compound	symmetry	theory	remark	result
Ti2VSiC4	P3m1	HSE06	-	frequency of the lowest Γ-point optical mode (negative values denote imaginary frequencies) 102.0 1/cm
HfGeO4	I-4m2	PET-MAD-S 1.6 (machine-learned potential)	without LO-TO splitting	ω_max(Γ) 751 1/cm
InAsO4	I41/amd	PBEsol	-	frequency of the lowest Γ-point optical mode (negative values denote imaginary frequencies) 55.97 1/cm; orientationally averaged electronic relative permittivity ε_r,∞ 4.144; linear CTE α_avg (300 K) 5.284 ×10⁻⁶ K⁻¹; linear thermal expansion coefficient perpendicular to the c axis at 300 K 6.696 ×10⁻⁶ K⁻¹; c-axis coefficient of thermal expansion (CTE) at 300 K 2.459 ×10⁻⁶ K⁻¹; Grüneisen constant γ at 300 K 0.821
cadmium magnesium zinc selenide (Cd2Mg3ZnSe6)	P1	MACE-MPA-0 (machine-learned potential)	-	bulk modulus B 45 GPa
InAl3N3As	Pm	HSE06	-	volume per atom 14 Å³/atom
Al5As3O3	Pmm2	HSE06	-	calculated minimum direct band gap 0.618 eV; hole conductivity effective mass (directional harmonic mean) 0.292 m0; VRH shear modulus G 36.07 GPa; VRH-averaged elastic modulus E 94.26 GPa; ν_VRH 0.307; longitudinal wave velocity of the polycrystalline aggregate 6.348 km s⁻¹
Y2Rh2Cu	Immm	PET-OMat-S (machine-learned potential)	-	bulk modulus B 104 GPa
Ba2SiO4	I4/mmm	PBEsol+D3	-	calculated band gap E_g 3.0 eV